monoclinic HfO2 (#14), La_Hf-Sc_Hf pair, charge -1, spin 1/2, about C1 symmetry, nucleus: Hf with 7 O at 2.02 to 2.30 Å, 3.82 Å from the atom with the most spin by PBEsol on HSE06 geometries (remark: this charge is never the stable one; the isotropic part lacks core polarization) → isotropic ¹⁷⁷Hf hyperfine coupling a -0.92 MHz, axial ¹⁷⁷Hf hyperfine coupling b (A∥ = a + 2b) 2.23 MHz
ordered Hf0.5Zr0.5O2 (#7), Al_Hf-Ta_Hf pair, polar orthorhombic phase, Hf and Zr in alternate (001) planes, charge +1, spin 1/2, about C1 symmetry, nucleus: Hf with 7 O at 2.02 to 2.47 Å, 2.47 Å from the atom with the most spin by HSE (remark: the isotropic part lacks core polarization) → isotropic ¹⁷⁷Hf hyperfine coupling a -9.12 MHz, axial ¹⁷⁷Hf hyperfine coupling b (A∥ = a + 2b) 0.26 MHz